LaIrAl4Si2 (space group P4/mmm) was studied in r²SCAN, where its mean Bader basin volume V_Bader of La equals 21.9 Å^3, its mean Bader basin volume V_Bader of Ir equals 40.8 Å^3, its mean Bader basin volume V_Bader of Al equals 7.4 Å^3 and its mean Bader basin volume V_Bader of Si equals 27.0 Å^3. Hf6Sn2P (space group P-62m) was studied in r²SCAN, where its average partial charge on hafnium by Bader partitioning equals 0.95 e, its average partial charge on tin by Bader partitioning equals -1.74 e and its average partial charge on phosphorus by Bader partitioning equals -2.23 e. Y2Sc2BiP (space group I4mm) was studied in r²SCAN, where its magnitude of ms(Sc) with SOC equals 0.41 μ_B. Within r²SCAN, Hf4SiC2 (space group Cmcm) is found to have a CIELAB lightness L* of 71, a colour parameter a* of 0.00, a b* coordinate in CIELAB colour space of -1 and a chroma in the CIE L*a*b* colour space of 1. Sr3Ag4In2 (space group C2/m) was studied in r²SCAN, where its reflectance (λ = 450 nm) equals 65 %, its reflectance (λ = 550 nm) equals 68 %, its reflectance (λ = 633 nm) equals 64 % and its reflectance (λ = 650 nm) equals 64 %. Pd3V2S8 (space group Pbam) was studied in r²SCAN, where its mean Bader basin volume V_Bader of Pd equals 16.2 Å^3, its mean Bader basin volume V_Bader of V equals 8.6 Å^3 and its mean Bader basin volume V_Bader of S equals 23.2 Å^3. LaPt4In4 (space group P63/mmc) was studied in r²SCAN, where its absorption cross section per unit volume of a small sphere in water from 400 to 700 nm equals 21 μm²/μm³ and its absorption cross section per unit volume of a small sphere in water from 700 to 1350 nm equals 5.4 μm²/μm³. Mg2ScPN4 (space group Pmn21) was studied in r²SCAN, where its calculated direct gap Eg^dir equals 3.19 eV. Ta2Zn3Al (space group P63/mmc) was studied in r²SCAN, where its intraband plasma frequency equals 3.52 eV, its rms electron group velocity at EF equals 4.27 ×10⁵ m/s, its electrical resistivity times electron MFP equals 17.8 ×10⁻¹⁶ Ω m², its lowest Drude plasma frequency equals 2.91 eV, its largest intraband plasma frequency equals 4.49 eV and its best-axis ρλ equals 11.9 ×10⁻¹⁶ Ω m². Within r2SCAN+rVV10 shifted to the HSE06 gap, C23H16 (space group P-1) is found to have a refractive index n for 589 nm light polarised nearly normal to the b–c plane of 1.70, a refractive index at 589 nm at 17° to the c axis of 2.08 and a n (λ = 589 nm, E at 35° to b) of 2.23. Fr3MoF8 (space group I-42m) was studied in r2SCAN+U, where its electron effective mass equals 3.90 m0. Ce2Fe2O5S2 (space group I4/mmm) was studied in HSE06, where its calculated direct gap Eg^dir equals 1.27 eV.